DFT (LDA) predicts that a (100)-oriented orthorhombic molybdenum diphosphide surface [Cmc2_1] (7.8 Å thick) (remark: doubtful: it includes the strain energy of another functional's geometry) has a surface energy per unit area of 2.74 J m⁻².

DFT (PBEsol) gives a (100)-oriented tetragonal ZrMo4 surface [I4/m] (3.6 Å thick) a surface energy per unit area of 2.92 J m⁻².

PET-MAD-S 1.6 (machine-learned potential) gives the (100) surface of Hf4RuRh3 [I4/mmm] (11.3 Å film) a surface energy per unit area of 1.84 J m⁻².

DFT (PBEsol) predicts that a (11-20)-oriented rhombohedral LaRh2CoGa4 surface [R-3m] (10.4 Å thick) has a surface energy per unit area of 1.50 J m⁻².

DFT (PBEsol) gives a (110)-oriented cubic GdHg surface [Pm-3m] (13.1 Å thick) a surface energy per unit area of 0.95 J m⁻².

vdW-DF-cx gives a (010)-oriented orthorhombic ScPt2Si surface [Cmcm] (4.9 Å thick) (remark: doubtful: it includes the strain energy of another functional's geometry) a surface energy per unit area of 2.27 J m⁻².

DFT (LDA) predicts that a (010)-oriented orthorhombic Ag2SnSSe2 surface [Cmc2_1] (3.6 Å thick) (remark: doubtful: it includes the strain energy of another functional's geometry) has a surface energy per unit area of 0.37 J m⁻².

hybrid DFT (HSE06) predicts that a (110)-oriented tetragonal Zr2AuAg surface [P4/mmm] (4.3 Å thick) (remark: doubtful: it includes the strain energy of another functional's geometry) has a surface energy per unit area of 1.44 J m⁻².

PET-OMat-S (machine-learned potential) predicts that a (100)-oriented orthorhombic BaAgSi surface [Immm] (8.9 Å thick) has a surface energy per unit area of 0.63 J m⁻².

hybrid DFT (HSE06) predicts that a (11-20)-oriented hexagonal V4ZnC2S surface [P-6m2] (7.5 Å thick) (remark: doubtful: it includes the strain energy of another functional's geometry) has a surface energy per unit area of 2.32 J m⁻².

PBEsol+U gives a (110)-oriented orthorhombic MgZn2Te3 surface [C222_1] (5.9 Å thick) (remark: doubtful: it includes the strain energy of another functional's geometry) a surface energy per unit area of 0.33 J m⁻².

hybrid DFT (HSE06) predicts that the (10-10) surface of Pb2SnS2Te [P-3m1] (7.4 Å film) has a surface energy per unit area of 0.16 J m⁻².